We ran PBEsol on Na<sub>2</sub>CoF<sub>2</sub>Cl<sub>2</sub> (space group C2/m, monoclinic) (+−+− spin arrangement) and found that its highest spin magnetic moment among all atomic sites is 2.546 μB. We ran PBEsol on KTiSe<sub>2</sub> (space group C2/c, monoclinic) (lattice parameters set to RbTiSe<sub>2</sub> values) and found that its highest spin magnetic moment among all atomic sites is 0.816 μB.